Computed values

Be₂AsI (I4̄2d, tetragonal) by DFT (r2SCAN) → calculated least direct gap 2.21 eV
Sr₅O₉As₂ (P2₁, monoclinic) by hybrid DFT (HSE06) → calculated least direct gap 4.91 eV, density 4.41 g/cm³
lithium zinc indium sulfide (LiZn₃InS₅) (I4̄, tetragonal) by hybrid DFT (HSE06) → calculated least direct gap 2.98 eV, calculated band gap with spin-orbit coupling 2.96 eV
strontium peroxide (SrO₂) (C2/c, monoclinic) by hybrid DFT (HSE06) → calculated least direct gap 5.44 eV, density 4.37 g/cm³, energy above competing phases -86 meV/atom; vs measured: SrO2 (I4/mmm): density = 4.78 g/cm³
copper indium aluminum oxide (Cu₅In₂Al₃O₁₀) (C2/m, monoclinic) by hybrid DFT (HSE06) → calculated least direct gap 2.69 eV, calculated band gap with spin-orbit coupling 2.66 eV, density 5.75 g/cm³, energy above competing phases 52 meV/atom
Cs₄GeSiAs₄ (I222, orthorhombic) by hybrid DFT (HSE06) → calculated least direct gap 1.96 eV, calculated band gap with spin-orbit coupling 1.56 eV
titania (TiO₂) (I4/mmm, tetragonal) by hybrid DFT (HSE06) → calculated least direct gap 3.86 eV; vs measured: TiO2 (anatase, I41/amd): smallest direct gap = 3.5 eV
ordered MoTe₁.₅Se₀.₅ (P6₃/mmc, hexagonal) by hybrid DFT (HSE06) → calculated least direct gap 1.27 eV, calculated band gap with spin-orbit coupling 1.16 eV